Computed values

Calculations on the Ga interstitial at the a-SiO<sub>2</sub>/a-InGaZnO<sub>4</sub> interface, structural model 2 (depth of 2.3 Å in amorphous SiO<sub>2</sub> from interface 2, 5 O neighbor(s) in charge state +3, 1 O neighbor(s) in charge state +1) with TASK (remark: one site in one model; not converged with the cell's size; an unsure charge correction; its depth differs with its charge; the same calculation in HSE06 missed its lab check) yield a transition level above valence band of amorphous InGaZnO4 (+3/+1) of 2.06 eV.

With r²SCAN, we obtain for oxygen interstitial near the heterointerface of an amorphous Al<sub>2</sub>O<sub>3</sub> film on amorphous InGaZnO<sub>4</sub> (1.5 Å deep in amorphous InGaZnO<sub>4</sub> measured from interface 2, 0 state with 1 Al and 1 O neighbours, -2 state with 1 Al and 2 In neighbours) (remark: one site in one model; a metastable level in HSE06; the glass itself may hold the carrier; not converged with the cell's size; the same calculation in HSE06 missed its lab check) a transition level above valence band of amorphous InGaZnO4 (0/-1) of 0.61 eV.